Calculated properties

PET-MAD-S 1.6 (machine-learned potential) predicts that Fr1 Hg1 Li1 S2 (I-4m2) has a mean atomic volume of 27.5 Å3/atom.
PET-MAD-S 1.6 (machine-learned potential) gives Mg1 Pt1 Rh1 Sc1 (F-43m) (remark: without LO-TO splitting) a top zone-centre optical mode of 296 cm^-1.
r²SCAN predicts that Al1 As2 Ga2 N1 (P-3m1) (in the In2AlNAs2 lattice) has an average nearest-neighbour interatomic distance of 2.522 Å and a mean bond length between the Ga site and its 3 nearest neighbours of 2.396 Å.
HSE gives Hg2 Mg3 Se1 Te4 (R3m) (+1% (0001) biaxial strain) a computed bandgap energy of 1.17 eV.
r2SCAN+rVV10 predicts that Ge1 Ru3 (P63/mmc) has an electronic density of states near the Fermi level (within about 0.2 eV) of 1.425 states/eV per atom.
r²SCAN gives Ba2 La1 O6 Ru1 (R-3) (uniaxial strain ε = -1.6% along [1-100]) a computed bandgap energy of 0.99 eV.
TASK predicts that C6H18Cr2N12 (R-3) (pressure: 4 GPa) has a largest local spin magnetic moment μ_spin of 3.165 Bohr magnetons.
r²SCAN predicts that RhCu2Al3 (P-3m1) has a mean atomic volume of 13.0 Å3/atom.
r²SCAN gives Nb5MoSn2 (P-4m2) (-2% biaxial strain in the (001) plane) an ε_⊥ (normal to the (001) plane) of 1.425 %.
OFR2 predicts that Hg1 Pd7 (Fm-3m) (remark: doubtful) has an electronic density of states near the Fermi level (within about 0.2 eV) of 1.602 states/eV per atom.
PET-MAD-S 1.6+D3(BJ) (machine-learned potential) gives Hg1 Mg6 S2 Te8 Zn3 (Cm) (+2% biaxial strain in (100), no Poisson relaxation) an energy relative to the unstrained structure of 6.513 meV per atom and a half-trace of the in-plane stress tensor (compression negative) of 1.503 GPa.
DFT-LDA predicts that Fe1 Ni1 (P42/mmc) (relaxed from Pmmm) has an electronic density of states near the Fermi level (within about 0.2 eV) of 0.878 states/eV per atom, a spin polarisation in the vicinity of the Fermi level of -40.71 % and a largest local spin magnetic moment μ_spin of 2.561 Bohr magnetons. Experiment gives Fe0.5Ni0.5 (alloy, Fm-3m) an ordered moment of 2.6 μB (for Fe, neutron diffraction and magnetometry).
r2SCAN+rVV10 gives Cr1 Te6 Ti3 (R-3) a total magnetic moment per atom of 0.59 μB per atom.
r²SCAN predicts that Ca1 Co1 Ge1 (P4/nmm) (pressure: 9 GPa) has an electronic density of states near the Fermi level (within about 0.2 eV) of 0.540 states/eV per atom.
MACE-MPA-0 (machine-learned potential) gives Pt8 Ru1 (I4/mmm) an elastic constant C44 of 95.03 GPa, a ν (Hill average) of 0.370, a polycrystalline longitudinal sound velocity of 4.221 km s⁻¹, a shear sound speed (polycrystalline) of 1.917 km s⁻¹ and a Debye characteristic temperature from elastic data of 258.3 K.
HSEsol gives beta-Ga2Se3 (Cc) (+2% strain along the [001] axis, no transverse cell relaxation) a computed bandgap energy of 1.97 eV. Experiment gives unstrained Ga2Se3 (β, Cc) a band gap of 2.04 eV (77 K, indirect, electroabsorption).
GGA-PBEsol predicts that MnNiCu5 (Cm) (remark: not the ground state) has a total magnetic moment per atom of 0.51 μB per atom.
WC predicts that As1 Ga2 P3 Sb2 (P3m1) has a computed bandgap energy of 0.00 eV.
r²SCAN gives Co2 Cr1 (Cmcm) (+2% (001) biaxial strain) a longest Cr–X distance (X = first-shell neighbor) of 2.524 Å and an ε_⊥ (normal to the (001) plane) of -1.200 %.
HSE06+BSE predicts that C2 Cl1 N1 O1 (P-1) (pressure: 1 GPa) has an E_B of the lowest-lying direct exciton of 3.678 eV and a lowest optically allowed excitonic transition energy of 3.612 eV.
r²SCAN predicts that Ag2 Ir1 Mo2 Pt3 (Pmm2) has an E_f of 0.04 eV/atom.
PET-MAD-S 1.6+D3(BJ) (machine-learned potential) gives O8 Si1 Sr1 V2 (P-3m1) a bulk elastic modulus of 93 GPa.
HSE06+D3 gives C2HgN2Se2 (C2/m) (at 0.5 GPa) a computed E_g^dir of 3.091 eV and a harmonic mean of the directional hole effective masses of 1.034 mₑ.
PET-MAD-S 1.6 (machine-learned potential) predicts that MgLaAgSi2 (I-4m2) has an elastic constant C44 of 48.18 GPa, a ν (Hill average) of 0.244, a polycrystalline longitudinal sound velocity of 5.032 km s⁻¹, a shear sound speed (polycrystalline) of 2.929 km s⁻¹ and a Debye characteristic temperature from elastic data of 353.6 K.